Computed values

crystal, symmetry, system, method, remark, result
Janus SnSeS, -, Se_S, r2SCAN+rVV10 with HSE06 band edges, -, unpaired electrons (charge +1) 1; unpaired electrons (charge 0) 0.00
VTi₃N₄(201) surface, Cmmm, "VTi3N4-terminated, with VTi3N4 beneath", r2SCAN meta-GGA, -, moment within spheres of topmost atoms (V) 1.36 μB
Ga₇InN₈, Cm, "V_Ga, crystallographic site 2a located at 0.09, 0, 0.67", r2SCAN with HSE06 band edges, further charges may be stable, zero phonon line (hole capture at charge 0) 1.55 eV; relaxation energy (hole capture at charge 0) 0.65 eV; mean phonon energy (hole capture at charge 0) 65 meV; lower bound on the Huang Rhys factor (hole capture at charge 0) 10.1; classical barrier to nonradiative capture (hole capture at charge 0) 0.31 eV; emission peak if radiative (hole capture at charge 0) 0.89 eV
CaTi₄P₆O₂₄(0001) surface, R3̄, "Ti-terminated, with 3 O beneath", r2SCAN meta-GGA, -, outer atoms move out from slab middle (Ti) -1.66 Å
Pt₂Ba₃O₇(130) surface, Cc, "Ba-terminated, with Ba₃O₂ beneath", r2SCAN meta-GGA, -, work function 2.8 eV
K₂Si₂O₅, Cc, -, r2SCAN with HSE06 band edges, only lower bounds, p type limit above valence band 1.66 eV; n type limit below conduction band 0.95 eV
MnAgPO₄(010) surface, P1̄, "Ag-terminated, with O (out of AgO), Ag (out of AgO) and PO beneath", r2SCAN+U, -, empty surface states below conduction bottom 0.12 eV; tensile surface stress averaged over directions 0.1 N/m
alpha-quartz GeO₂, -, Si_Ge–Hᵢ pair, r2SCAN meta-GGA, -, binding energy (positive if they attract) (Si_Ge(0) + H_i(+1) → Si_Ge–H_i(+1)) -0.05 eV
Ce3IBr7, P3m1, -, r2SCAN+rVV10, -, magnetic moment 0.4 μB per atom
SmLi₃Sb₂, P3̄m1, O_Sb, r2SCAN with HSE06 band edges, 4f levels left out, transition level above valence band (+1/0) 0.07 eV; transition level below conduction band (+1/0) 0.00 eV
AlMn(101) surface, Pmma, "terminated by a half-occupied layer of Al, with a half-occupied layer of Al and Mn beneath", r2SCAN meta-GGA, -, surface energy 1.8 J/m²
WBaO₄-II, -, "N_O, at (0.22, 0.73, 0.55), Wyckoff 4e, for the growth condition that minimizes the defect's E_f", r2SCAN with HSE06 band edges, -, formation energy with Fermi level at valence band top (charge +3) -2.11 eV; formation energy with Fermi level at valence band top (charge +2) -1.31 eV; formation energy with Fermi level at valence band top (charge +1) 0.45 eV; formation energy with Fermi level at valence band top (charge 0) 2.56 eV; formation energy with Fermi level at valence band top (charge -1) 4.72 eV
cubic Y₂O₃, Ia3̄, N_O–N_O pair, r2SCAN meta-GGA, -, binding energy (positive if they attract) (N_O(+1) + N_O(+2) → N_O–N_O(+3)) 4.26 eV; binding energy (positive if they attract) (N_O(0) + N_O(+2) → N_O–N_O(+2)) 4.02 eV; binding energy (positive if they attract) (N_O(0) + N_O(+1) → N_O–N_O(+1)) 3.01 eV; binding energy (positive if they attract) (N_O(-1) + N_O(-1) → N_O–N_O(-2)) -0.29 eV
Fe₂Gd₅B₆(101̄1) surface, R3̄m, "Gd-terminated, with 2 B and Gd beneath", r2SCAN meta-GGA, -, work function 2.4 eV
Cu3Sb0.5As0.5S4, I-42m, random alloy, HSE06 hybrid DFT, -, "gaps to the conduction edge at other points (zone-boundary point k = (0.5, 0.5, 0.5)) 0.84 eV"
HgF₂(111) surface, Fm3̄m, "F-terminated, with Hg beneath, from the bulk band edges", HSE06 hybrid DFT, -, electron affinity 6.4 eV
AuCa₂Sb, Fm3̄m, Hᵢ, DD-RSH-CAM, -, transition level above valence band (+1/0) 0.18 eV; transition level below conduction band (+1/0) 0.00 eV
NiLa₄Si₃(011) surface, Pmm2, "terminated by 2 La, with 2 Si beneath", r2SCAN meta-GGA, -, work function 2.4 eV
scheelite-type ReNaO₄(101) surface, -, "O-terminated, with O, Re and O beneath", r2SCAN meta-GGA, -, outer atoms move out from slab middle (O) -0.04 Å
polar orthorhombic HfO₂, Pca2₁, Arᵢ, r2SCAN with HSE06 band edges, -, zero phonon line (electron capture at charge +2) 4.62 eV; relaxation energy (electron capture at charge +2) 3.81 eV
Al₂ZnGeN₄(101) surface, I4̄2m, "terminated by a half-occupied layer of Zn, with N beneath", r2SCAN meta-GGA, -, filled surface states above valence top 1.26 eV; empty surface states below conduction bottom 1.06 eV; tensile surface stress averaged over directions -0.7 N/m
NbTe₄, P4/ncc, -, r2SCAN+rVV10, -, formation energy -0.4 eV per atom
CoAl4B2O10, P21/c, "(001) surface, ending in O over O and Al", r2SCAN+U, -, moment within spheres of topmost atoms (Co) 2.56 μB
PdCoP, P4/nmm, -, r2SCAN meta-GGA, -, volume 12 Å³ per atom